1. Cr2Pd4AgAu (I4/mmm, No. 139): DFT (r2SCAN) magnetic moment 0.93 μB/atom
2. Co3Pt2Al, film, in (110) orientation,, t_film ≈ 8 Å, surface ∥ parent {110}_tet: hybrid DFT (HSE06) magnetic moment 1.04 μB/atom
3. VPt3, film, in (001) orientation,, ~9 Å thick ({0001} of the parent hexagonal lattice), outermost Pt replaced by Ni: DFT (r2SCAN) (remark: doubtful) magnetic moment 0.14 μB/atom
4. Cs4RhO4 (C2/m, No. 12): vdW-DF-cx magnetic moment 0.33 μB/atom
5. Sr8RuIrO12 (R-3, No. 148): PBEsol+SOC magnetic moment 0.13 μB/atom
6. CoCu2Al (R3m, No. 160): vdW-DF2 magnetic moment 0.21 μB/atom
7. dhcp FeH: DFT (r2SCAN) magnetic moment 1.28 μB/atom [measured: FeH (ε' (double hcp), P63/mmc): saturation moment per atom = 1.1 μB (0 K, approximate, x about 1)]
8. Fe13Si2 (C2/m, No. 12): WC magnetic moment 1.73 μB/atom
9. (001)-oriented Fe surface (Fm-3m, No. 225), 3.4 Å thick film: vdW-DF-C09 (remark: doubtful) magnetic moment 2.70 μB/atom
10. MnFe3PtNi3 (P4mm), (110) surface, 9.2 Å film: DFT-PBEsol magnetic moment 1.79 μB/atom
11. (001)-oriented MnPt3Cu surface (Cmcm, No. 63), 5.8 Å thick film: r2SCAN+rVV10 (remark: not the ground state) magnetic moment 0.96 μB/atom
12. Mn2ZnO6 (P-31m, No. 162): DFT (r2SCAN) magnetic moment 0.44 μB/atom
13. (110)-oriented MnRuCoSi surface (F-43m, No. 216), 8.1 Å thick film: DFT (r2SCAN) magnetic moment 1.07 μB/atom
14. (010)-oriented Fe5Ni6Cu surface (Cmmm, No. 65), 10.5 Å thick film: DFT (r2SCAN) magnetic moment 1.61 μB/atom
15. Pd2NiAu (P4/mmm, No. 123): optB86b-vdW magnetic moment 0.33 μB/atom
16. HfNbCrN3 (C2/m, No. 12): HISS (remark: not the ground state) magnetic moment 0.34 μB/atom